DFT results

Q: What does r2SCAN ΔSCF on r2SCAN+rVV10 geometries give for a surface Ni atom (bonded to 6 Si, and to Ti of the adsorbate; 1.3 Å below the adsorbate-free surface's top heavy atom; one of 2 alike) beside reacted TiI4 (split into I2Ti (on Ni and Si), I (on Si) and I (on Ni)) on clean NiSi(010) (Pnma setting, b the shortest axis) (coverage 0.89 per nm²) (remark: its lab check passed, but had no case like this; the thin slab distorts; the surface is metastable, as it has a lower form; other products may be lower)?
A: The core-level Ni 2p3/2 binding-energy shift (relative to the substrate's own line) is -0.53 eV, the initial-state part of the Ni 2p3/2 shift (relative to the substrate's own line) is -0.41 eV and the final-state (screening) part of the Ni 2p3/2 shift (relative to the substrate's own line) is -0.12 eV.

Q: What does r2SCAN ΔSCF on r2SCAN+rVV10 geometries give for a surface Ni atom (bonded to H and 9 Ni, and to N of the adsorbate; 0.2 Å above the adsorbate-free surface's top heavy atom) beside the adsorbed product of the step N2H4 → NHNH2* + H* (N2H4 dissociates at a bond to H) on bare (111)-oriented nickel surface (coverage 1.20 per nm²) (remark: the product may have lower forms; about the mean of a spin-split line)?
A: The core-level Ni 2p3/2 binding-energy shift (relative to the substrate's own line) is 0.17 eV, the initial-state part of the Ni 2p3/2 shift (relative to the substrate's own line) is -0.11 eV and the final-state (screening) part of the Ni 2p3/2 shift (relative to the substrate's own line) is 0.28 eV.